First-principles data

| formula | system | method | remark | result |
|---|---|---|---|---|
| Si–O bond cleavage in Si(OH)$_{3}$-OTi(OH)$_{3}$ (titanium silicate cluster model) by HF$_{2}$⁻ in aqueous solution | associative pathway, 3 additional explicit waters, etchant concentration 1 mol/L | PBE0-D3(BJ)/SMD//B3LYP-D4 | this method missed its lab check; includes the metal's uptake of water; the metal may hold too few waters; forms with a further bridge, which can be much lower, were left out | Gibbs energy change ΔG for forming the prereaction complex from the separated reactants at 25 °C -11.1 kJ/mol; free energy of TS1 (Si–F formation with H transfer) relative to the isolated reactants at 25 °C 42.9 kJ/mol; ΔG of the adduct intermediate with respect to the separate reactants at 25 °C 19.0 kJ/mol; Gibbs free energy change ΔG on going from the separated reactants to the second TS (Si–O scission) at 25 °C 37.7 kJ/mol; ΔG of the product complex vs. separated reactants (25 °C) -1.3 kJ/mol |
| the aqueous cleavage of the Si-Ge bond of SiH2(GeH3)-GeH3 (a cluster model of SiGe) by two HF | 3 further explicit waters, etchant at 1 mol/L, its parts already together, direct path with no adduct | ωB97M-V/SMD//B3LYP-D4 | this method missed its lab check | Gibbs energy change ΔG for forming the prereaction complex from the separated reactants at 25 °C 29.1 kJ/mol; transition-state free energy at 25 °C for silicon–fluorine bond formation, silicon–germanium bond cleavage and 5 hydrogen transfers, referenced to infinitely separated reactants 106.5 kJ/mol; ΔG of the product complex vs. separated reactants (25 °C) -35.5 kJ/mol |
| aqueous oxidation of the Si-Si bond of SiF2-Si on an edge of a ten-atom cage cut from silicon and capped with H, as on a (100) face (a cluster model of silicon) by peracetic acid | 1 M etchant, +3 explicit H2O, multi-step oxidation | ωB97M-V/SMD//B3LYP-D4 | this method missed its lab check | Gibbs energy change ΔG for forming the prereaction complex from the separated reactants at 25 °C 19.6 kJ/mol; free energy of TS1 (Si–O formation with H transfer) relative to the isolated reactants at 25 °C 32.5 kJ/mol; ΔG of the adduct intermediate with respect to the separate reactants at 25 °C 27.3 kJ/mol; second transition-state free energy at 25 °C for silicon–oxygen bond formation with hydrogen transfer and cleavage of the Si–Si and O–O bonds, referenced to infinitely separated reactants 50.5 kJ/mol; ΔG of the product complex vs. separated reactants (25 °C) -504.2 kJ/mol |
| the aqueous cleavage of the Si-O bond of Si(CH3)3-OSiH3 (a cluster model of a low-k organosilicate) by HF2⁻ | 3 further explicit waters, etchant at 1 mol/L, associative path | PBE0-D3(BJ)/SMD//B3LYP-D4 | this method missed its lab check | Gibbs energy change ΔG for forming the prereaction complex from the separated reactants at 25 °C 31.4 kJ/mol; ΔG‡(TS1) vs. separated reactants (Si–F formation, 25 °C) 93.8 kJ/mol; ΔG of the adduct intermediate with respect to the separate reactants at 25 °C 87.8 kJ/mol; ΔG of the product complex vs. separated reactants (25 °C) 31.5 kJ/mol |
| acidic hydrolysis of [PH(O)$_{2}$-F]⁻ at the P-F bond by H$_{3}$O⁺(aq) | associative pathway, 3 additional explicit waters, etchant concentration 1 mol/L | DLPNO-CCSD(T)/CBS//B3LYP-D4 plus ωB97M-V/SMD solvation | this method missed its lab check; probably too high, as the hydronium must stay beside the bond | Gibbs energy change ΔG for forming the prereaction complex from the separated reactants at 25 °C 5.5 kJ/mol; free energy of TS1 (P–O formation with H transfer) relative to the isolated reactants at 25 °C 94.6 kJ/mol; relative free energy ΔG of the adduct IM1 at 25 °C (separated reactants taken as zero) 94.0 kJ/mol; relative free energy at 25 °C of the adduct formed as the second intermediate, with the sum of the isolated reactants set to zero 51.9 kJ/mol; ΔG‡(TS3) relative to separated reactants (P–F scission + 2 H transfers, 25 °C) 73.8 kJ/mol; ΔG of the product complex vs. separated reactants (25 °C) 3.1 kJ/mol |
| aqueous cleavage of the Si-O bond of Si(CH3)-O at a corner of the cage Si4O6, whose other corners bear H (a cluster model of a low-k organosilicate) by OH⁻ | associative pathway, 3 additional explicit waters, etchant concentration 1 mol/L | LC-ωPBE-D3(BJ)/SMD//B3LYP-D4 | this method missed its lab check | Gibbs energy change ΔG for forming the prereaction complex from the separated reactants at 25 °C 41.2 kJ/mol; ΔG‡(TS1) vs. separated reactants (Si–O formation, 25 °C) 57.4 kJ/mol; ΔG of the adduct intermediate with respect to the separate reactants at 25 °C 10.5 kJ/mol; Gibbs free energy change ΔG on going from the separated reactants to the second TS (Si–O scission) at 25 °C 13.7 kJ/mol; ΔG of the product complex vs. separated reactants (25 °C) -74.5 kJ/mol |
| aqueous Hf(OH)$_{2}$F-OHf(OH)$_{3}$ + H$_{2}$O$_{2}$ reaction (Hf–O cleaved, etchant O–O bond preserved, HfO$_{2}$ cluster model) | extra explicit waters: 3, etchant: 1 M, path: new group binds to the metal first | ωB97M-V/C-PCM//B3LYP-D4 | this method missed its lab check; includes the metal's uptake of water; the metal may hold too few waters; forms with a further bridge, which can be much lower, were left out | Gibbs energy change ΔG for forming the prereaction complex from the separated reactants at 25 °C -91.3 kJ/mol; ΔG for forming the first intermediate, with the bond unbroken and a new non-water ligand on the metal, from the separate reactants at 25 °C -125.2 kJ/mol; Gibbs energy of the 2nd intermediate with respect to the infinitely separated reactants at 25 °C (bond retained, new group other than water coordinated to the metal) -163.9 kJ/mol; G$_{rel}$ of the 3rd TS (2 H transfers, T = 25 °C, separated reactants as reference) -100.4 kJ/mol; free energy of intermediate 3 with respect to the isolated reactants at 25 °C (bond not yet cleaved, metal bearing a new group other than water) -97.2 kJ/mol; Gibbs energy of the fourth intermediate relative to the separated reactants (with the bond whole and a new group other than water on the metal, 25 °C) -96.8 kJ/mol |
| oxidation of the Ge-Ge bond in the SiGe cluster model Ge(GeH$_{3}$)(SiH$_{3}$)(OH)-GeH$_{3}$ by aqueous H$_{2}$O$_{2}$ | 1 M etchant, +3 explicit H2O, multi-step oxidation | ωB97M-V/C-PCM//B3LYP-D4 | this method missed its lab check | Gibbs energy change ΔG for forming the prereaction complex from the separated reactants at 25 °C 27.6 kJ/mol; ΔG of the adduct intermediate with respect to the separate reactants at 25 °C 116.7 kJ/mol; second transition-state free energy at 25 °C for germanium–oxygen bond formation with hydrogen transfer and cleavage of the Ge–Ge and O–O bonds, referenced to infinitely separated reactants 155.3 kJ/mol; ΔG of the product complex vs. separated reactants (25 °C) -338.0 kJ/mol |
| aqueous-phase Si-Si bond-breaking reaction of OH⁻ with Si(OSiH$_{3}$)$_{2}$(SiH$_{3}$)-SiH$_{3}$ (a model compound for silicon underneath its native oxide layer) | associative pathway, 3 additional explicit waters, etchant concentration 1 mol/L | ωB97M-V/SMD//B3LYP-D4 | this method missed its lab check | Gibbs energy change ΔG for forming the prereaction complex from the separated reactants at 25 °C 36.1 kJ/mol; relative free energy ΔG of the adduct IM1 at 25 °C (separated reactants taken as zero) -1.8 kJ/mol; ΔG$_{TS2}$ (Si-Si breaking, T = 25 °C, relative to the free reactants) 4.7 kJ/mol; ΔG of the second intermediate vs. separated reactants (bond broken, new group bound to the center, 25 °C) -18.6 kJ/mol; Gibbs free energy of TS3 (H transfer) relative to the separated reactants at 25 °C -17.3 kJ/mol; ΔG of the product complex vs. separated reactants (25 °C) -136.1 kJ/mol |
| Si–O bond scission in aqueous Si(OSiH$_{3}$)$_{2}$(OH)-OSiH$_{3}$, a molecular model of SiO$_{2}$, by H2O with the aid of HF | associative pathway, 3 additional explicit waters, etchant concentration 1 mol/L | ωB97M-V/C-PCM//B3LYP-D4 | this method missed its lab check | Gibbs energy change ΔG for forming the prereaction complex from the separated reactants at 25 °C 30.8 kJ/mol; ΔG‡(TS1) vs. separated reactants (Si–O formation, 25 °C) 63.1 kJ/mol; ΔG of the adduct intermediate with respect to the separate reactants at 25 °C 63.9 kJ/mol; Gibbs free energy of TS2 (Si–O bond cleavage with 2 H transfers) relative to the separated reactants at 25 °C 96.0 kJ/mol; ΔG of the product complex vs. separated reactants (25 °C) 49.7 kJ/mol |
| Ge–Si bond oxidation in Ge(OH)$_{2}$F-SiH$_{3}$ (SiGe model cluster) by aqueous HO$_{2}$⁻ | 1 M etchant, +3 explicit H2O, multi-step oxidation | PBE0-D3(BJ)/SMD//B3LYP-D4 | this method missed its lab check | Gibbs energy change ΔG for forming the prereaction complex from the separated reactants at 25 °C -12.9 kJ/mol; relative free energy ΔG of the adduct IM1 at 25 °C (separated reactants taken as zero) -22.2 kJ/mol; Gibbs energy of the second transition state relative to the separated reactants (Si-O forms and Ge-O breaks, 25 °C) 10.5 kJ/mol; Gibbs energy of the second intermediate relative to the separated reactants (with the bond whole, 25 °C) -4.6 kJ/mol; Gibbs free energy of TS3 (Ge-Si bond cleavage) relative to the separated reactants at 25 °C 0.8 kJ/mol; Gibbs energy of the third intermediate relative to the separated reactants (with the bond broken and nothing in its place, 25 °C) -62.0 kJ/mol |
| the aqueous cleavage of the Si-H bond of SiH(GeH3)F-H (a cluster model of SiGe) by water | 3 further explicit waters, in pure water, associative path | r²SCAN-D4/SMD//B3LYP-D4 | this method missed its lab check | Gibbs energy change ΔG for forming the prereaction complex from the separated reactants at 25 °C 19.0 kJ/mol; G$_{rel}$ of the 1st TS (Si–O formation with 2-fold H transfer, 25 °C, separated reactants as reference) 53.0 kJ/mol; ΔG of the adduct intermediate with respect to the separate reactants at 25 °C 52.3 kJ/mol; G(TS2) − G(separated reactants) for the Si–H bond-breaking and H-transfer step at 25 °C 52.6 kJ/mol; ΔG of the product complex vs. separated reactants (25 °C) -68.7 kJ/mol |
| OH⁻-induced Si–O bond scission in Si(CH$_{3}$)(OH)$_{2}$–OSiH$_{3}$ (low-k OSG cluster model) in aqueous solution | associative pathway, 3 additional explicit waters, etchant concentration 1 mol/L | ωB97M-V/C-PCM//B3LYP-D4 | this method missed its lab check | Gibbs energy change ΔG for forming the prereaction complex from the separated reactants at 25 °C -13.8 kJ/mol; ΔG‡(TS1) vs. separated reactants (Si–O formation, 25 °C) 43.3 kJ/mol; ΔG of the adduct intermediate with respect to the separate reactants at 25 °C 23.4 kJ/mol; Gibbs free energy change ΔG on going from the separated reactants to the second TS (Si–O scission) at 25 °C 35.2 kJ/mol; ΔG of the product complex vs. separated reactants (25 °C) -16.3 kJ/mol |
| HF attack on a Si(SiH$_{3}$)$_{2}$(OH)-GeH$_{3}$ cluster representing SiGe with Si–Ge bond rupture in aqueous medium | associative pathway, 3 additional explicit waters, etchant concentration 1 mol/L | PBE0-D3(BJ)/SMD//B3LYP-D4 | this method missed its lab check | Gibbs energy change ΔG for forming the prereaction complex from the separated reactants at 25 °C 15.3 kJ/mol; G$_{rel}$ of the 1st TS (Si–F formation with 2-fold H transfer, 25 °C, separated reactants as reference) 57.6 kJ/mol; relative free energy ΔG of the adduct IM1 at 25 °C (separated reactants taken as zero) 53.6 kJ/mol; Gibbs free energy change ΔG on going from the separated reactants to the second TS (Si–Ge scission) at 25 °C 78.4 kJ/mol; ΔG of the second intermediate vs. separated reactants (bond broken, new group bound to the center, 25 °C) 65.3 kJ/mol; ΔG of the product complex vs. separated reactants (25 °C) -48.3 kJ/mol |
| aqueous Si–N cleavage of the SiF$_{3}$-N(SiH$_{3}$)$_{2}$ cluster model of SiN_x with water as the reactant and HF as the promoter | associative pathway, 3 additional explicit waters, etchant concentration 1 mol/L | PBE0-D3(BJ)/SMD//B3LYP-D4 | this method missed its lab check | Gibbs energy change ΔG for forming the prereaction complex from the separated reactants at 25 °C 34.2 kJ/mol; free energy of TS1 (Si–F formation with H transfer) relative to the isolated reactants at 25 °C 38.7 kJ/mol; relative free energy ΔG of the adduct IM1 at 25 °C (separated reactants taken as zero) -3.4 kJ/mol; Gibbs free energy of the second transition state (H transfer) relative to the separated reactants at 25 °C 23.4 kJ/mol; relative free energy at 25 °C of the adduct formed as the second intermediate, with the sum of the isolated reactants set to zero 14.5 kJ/mol; Gibbs free energy of TS3 (Si-O bond formation) relative to the separated reactants at 25 °C 24.7 kJ/mol |
| cleavage of the Al–N bond by aqueous HF$_{2}$⁻ in the Al(OH)$_{2}$(H$_{2}$O)-NHAl(OH)$_{2}$(H$_{2}$O) cluster model of AlN | extra explicit waters: 3, etchant: 1 M, path: new group binds to the metal first | PBE0-D3(BJ)/SMD//B3LYP-D4 | this method missed its lab check; includes the metal's uptake of water; the metal may hold too few waters; forms with a further bridge, which can be much lower, were left out | Gibbs energy change ΔG for forming the prereaction complex from the separated reactants at 25 °C -8.7 kJ/mol; ΔG‡(TS1) vs. separated reactants (Al–F formation, 25 °C) 24.9 kJ/mol; ΔG for forming the first intermediate, with the bond unbroken and a new non-water ligand on the metal, from the separate reactants at 25 °C -36.4 kJ/mol; Gibbs free energy change ΔG on going from the separated reactants to the second TS (Al–F bond formation) at 25 °C 7.4 kJ/mol; Gibbs energy of the 2nd intermediate with respect to the infinitely separated reactants at 25 °C (bond retained, new group other than water coordinated to the metal) -58.3 kJ/mol; Gibbs free energy of TS3 (Al-N bond cleavage) relative to the separated reactants at 25 °C -17.6 kJ/mol |